compound; symmetry; case; theory; atomic volume [A^3/atom]
ordered In0.5Al0.5Sb; P-4m2, tetragonal; under biaxial strain of -0.75% in the (001) plane; DFT-PBEsol; 31.6